Simulation summary

- gas-phase ligand-exchange reaction Ti(CH3)3I + Al(CH3)3 → Ti(CH3)4 + Al(CH3)2I: ωB97M-V//ωB97X-D3(BJ) (remark: not checked against measurements) reaction enthalpy at 298 K 26.3 kJ/mol, Gibbs energy of reaction at 100 °C and 1 bar 25.6 kJ/mol, Gibbs energy of reaction at 200 °C and 1 bar 25.3 kJ/mol, Gibbs energy of reaction at 300 °C and 1 bar 24.9 kJ/mol, Gibbs energy of reaction at 400 °C and 1 bar 24.5 kJ/mol
- low quartz (silica), (Cu_i–Mg_Si) defect complex, charge +2, spin 3/2, about C1 symmetry, nucleus: Si with 4 O at 1.59 to 1.68 Å, 1.68 Å from the atom with the most spin: PBEsol on HSE06 geometries (remark: the isotropic part lacks core polarization) isotropic ²⁹Si hyperfine coupling a 10.0 MHz, axial ²⁹Si hyperfine coupling b (A∥ = a + 2b) 0.12 MHz
- reaction Ru(CH2CHCHCH2)(PhEt)* → Ru(cyclo[C(CHCH3)CHCHCHCHCH])(CH2CHCHCH2)* + H* on Ru(0001) precovered with 7.5 NH per nm², 1.59 nm² cell, PhEt: ethylbenzene: RPBE//rev-vdW-DF2 (remark: an adsorbate's ring lies on the surface, and has nearly left its metal; the layer has a lower arrangement that the search missed; the reactant is unbound in this method, so this means little) activation barrier from the adsorbed reactant 0.77 eV
- pristine Ta(110), ordered monolayer of the phosphonic acid C18H39O3P (R-PO(OH)2 → RPO3H* + ½ H2, R = octadecyl): r²SCAN+rVV10 on rev-vdW-DF2 geometries (remark: not checked against measurements; a small difference, which magnifies errors) reaction energy per added molecule (on going from 4.35 to 5.21 per nm², negative if favourable) -5.1 eV
- orthorhombic hafnium oxide (No. 29), (Ti_Hf–C_O) defect complex, charge +1, spin 1/2, on the O site with 3 Hf at a mean 2.10 Å, about C1 symmetry, nucleus: O with 3 Hf at 2.12 to 2.22 Å and 1 Ti at 2.19 Å, 2.91 Å from the atom with the most spin: r²SCAN on HSE06 geometries (remark: this charge is never the stable one; the electron may be partly the host's own) quadrupole coupling eQVzz/h of ¹⁷O -1.60 MHz, net spin on the atom (in its Voronoi cell) 0.017 electrons
- gaseous Co(OAc)3, name: tris(acetato)cobalt: B2GP-PLYP-D3(BJ)//ωB97X-D3(BJ) (remark: not checked against measurements; not a one-electron transition, so may not be a spectrum's first strong band) anion vertical detachment energy 4.62 eV
- initially bare β-Si3N4(10-10) surface after substitution of 3 Cl for each of 2.3 N atoms per nm², removal of one surface atom as SiCl4(g), 1.32 nm² cell: RPBE//r²SCAN+rVV10 (remark: not checked against measurements; a rebuilt layer, which a real surface needn't reach; an upper bound) removal energy (at the easiest site found, with any ligands taken from the surface) 4.62 eV
- clean wz-ZnO(10-10) surface, ordered monolayer of the sulfonic acid C10H5F17O3S (R-SO3H → RSO3* + H*, R = 1H,1H,2H,2H-perfluorodecyl, H* on a surface anion), 2.39 molecules per nm², 2 per cell: BEEF-vdW on rev-vdW-DF2 geometries (remark: this kind of calculation missed its lab check; such changes were mostly too negative) change in work function on coating (the step in the vacuum level, with no band bending) 0.69 eV
- reaction Ti(N(CH3)2)2Cl2* → Ti(N(CH3)2)Cl2* + N(CH3)2* on Al-terminated Al3Ti(110) precovered with 17.9 Ti per nm², 1.4 nm² cell: RPBE//rev-vdW-DF2 (remark: the surface itself rearranges; the program warned about an electronic state) energy of the transition state less that on the clean surface, both relative to the gas -3.40 eV
- In-Ga-Zn oxide (amorphous, 3:2:1 metal atomic ratio), O atom (bonded to 1 In, 1 Ga and 1 Zn; 3.71 Å from the defect) at interstitial H (charge -1; as a hydroxyl; nearest metals In at 2.6 Å, In at 2.6 Å, Ga at 2.7 Å, In at 2.7 Å and Ga at 3.0 Å): r²SCAN (remark: such values missed their lab check; a learned potential made the glass; it may ionize in a larger cell; metals trap two of the electrons, and in HSE06 such forms are almost never as stable as charge +1; the sign means little, as η is near 1) quadrupole coupling C_Q of ¹⁷O 3.34 MHz, field-gradient asymmetry η 0.99
- oxygen vacancy near the a-Al2O3/a-SiO2 interface, 5.2 Å into the amorphous Al2O3 from interface 1, total charge 0, reaction: among the atoms of the O vacancy + H2, a step that breaks Al-O, Al-H, Al-H, Al-O, Al-H and Al-O and forms Al-O, Al-O, Al-O and Al-H: r²SCAN + harmonic transition-state theory (remark: one path at one site in one model; a more direct path may be much lower; more than one step, with one saddle converged; the products have a lower arrangement; the end differs between HSE06 and r2SCAN; only H's modes are counted, with one too many at the saddle; no tunnelling; not checked against measurements) kinetic isotope effect on the reverse rate, hydrogen over deuterium (at 125 °C) 0.9, kinetic isotope effect on the reverse rate, hydrogen over deuterium (at 400 °C) 1.0
- Ti diffusion along the coincidence interface of Ru(0001) with Si-terminated 3C-SiC(111), matched at 4:3 surface cells, rotated by 30°, SiC strained by 1.4% and 1.4%: r²SCAN (remark: this method missed its lab check; an idealized interface) migration barrier of the pair of substitutional Ti and a vacancy on Ru sites (along [2-1-10]) 2.54 eV, migration barrier of the pair of substitutional Ti and a vacancy on Ru sites (along [01-10]) 2.54 eV, migration barrier of the Ti interstitial or interstitialcy (along [2-1-10]) 1.78 eV, migration barrier of the Ti interstitial or interstitialcy (along [01-10]) 1.78 eV